First-principles data

rVV10 predicts that CH$_{3}$N$_{3}$O$_{2}$Se in No. 2 (ε$_{biax}$ = +1.6% in the (010) plane) has a cell volume per atom of 12.0 Å³/atom.

DFT-r2SCAN predicts that Zn3CuS4 in P-43m (+2% uniaxial strain along [111]) has a cell volume per atom of 19.1 Å³/atom.

DFT-PBEsol predicts that Ag$_{2}$Cr$_{2}$SnS$_{6}$ in No. 12 (C2/m atomic arrangement with 67% mixed pairs) has a cell volume per atom of 21.6 Å³/atom.

DFT-r2SCAN predicts that CuNi$_{5}$Mn$_{2}$ in No. 139 has a cell volume per atom of 11.3 Å³/atom.

DFT-HSE06 predicts that Sr$_{3}$Ta$_{2}$O$_{3}$S$_{4}$ in No. 173 has a cell volume per atom of 20.8 Å³/atom.

DFT-r2SCAN gives Au4B4TeSSe6 in P1 a cell volume per atom of 19.3 Å³/atom.

r2SCAN+D3(BJ) gives TiMo$_{3}$SSe$_{7}$ in No. 6 a cell volume per atom of 20.4 Å³/atom.

MACE-MPA-0+D3(BJ) (machine-learned potential) predicts that HfS$_{5}$ in No. 63 has a cell volume per atom of 22.1 Å³/atom.

DFT-r2SCAN gives naquite (FeSi) (-1.5% strain applied along the [110] axis) a cell volume per atom of 10.6 Å³/atom.

r2SCAN+D3(BJ) predicts that Mg2CdI6 in C2/m (at 4 GPa) has a cell volume per atom of 30.4 Å³/atom.

DFT-PBEsol predicts that Co$_{6}$HfZrTiSi$_{6}$ in No. 42 has a cell volume per atom of 12.9 Å³/atom.

DFT-PBEsol predicts that Cd$_{5}$PbS$_{3}$Se$_{3}$ in No. 156 has a cell volume per atom of 28.0 Å³/atom.

DFT-PBEsol gives CdZn$_{2}$O$_{3}$ in No. 156 (ε$_{biax}$ = +2.25% in the (10$\bar{1}$0) plane) a cell volume per atom of 13.3 Å³/atom.

vdW-DF-cx gives La4IrO7 in C2/m a cell volume per atom of 15.3 Å³/atom.

DFT-PBEsol predicts that CsRbK$_{4}$Br$_{6}$ in No. 12 has a cell volume per atom of 37.8 Å³/atom.

SevenNet-0 (machine-learned potential) predicts that FeIn$_{3}$ in No. 136 (remark: doubtful: it relaxed to a cell whose proportions differ from the given one's by over 8%) has a cell volume per atom of 21.5 Å³/atom.